1. tetragonal YAlSi in No. 109, (110)-oriented surface, 4.3 Å thick: r2SCAN theoretical band gap 0.00 eV
2. triclinic NiV2F12 in No. 2, freestanding sheet, 1 ML: HISS largest spin moment on one atom 1.812 μB